crystal & space group & case & functional & remark & result \\
\hline
ZnCoCr4O8 & F-43m, cubic & - & r2SCAN+U and HSE06 & signs depend on the cell's orientation & d14 coefficient -0.2 pC/N \\
melilite-type Ba2ZnGe2OS6 & - & holes & HSE06+SOC & - & thermoelectric power at room temperature and a carrier density of 1e+18 cm⁻³ 707 uV/K; thermoelectric power at room temperature and a carrier density of 1e+19 cm⁻³ 509 uV/K; thermoelectric power at room temperature and a carrier density of 1e+20 cm⁻³ 313 uV/K; thermoelectric power at room temperature and a carrier density of 1e+21 cm⁻³ 125 uV/K \\
CrSnO(BO3) & Pnma, orthorhombic & - & r2SCAN+U & - & lattice vibrational free energy at 50 K 89 meV/atom; lattice vibrational free energy at 100 K 88 meV/atom; lattice vibrational free energy at 200 K 81 meV/atom; lattice vibrational free energy at 298 K 67 meV/atom; lattice vibrational free energy at 600 K -6 meV/atom; lattice vibrational free energy at 1000 K -155 meV/atom \\
Sr2NF & Fd-3m & holes & r2SCAN+SOC & The holes are so heavy that they may hop rather than move in bands, which the calculation assumes & peak thermoelectric power factor per relaxation time at room temperature 8.4 ×10¹⁰ W/(m K² s); peak thermoelectric power factor per relaxation time at 600 K 12 ×10¹⁰ W/(m K² s); peak thermoelectric power factor per relaxation time at 900 K 14 ×10¹⁰ W/(m K² s) \\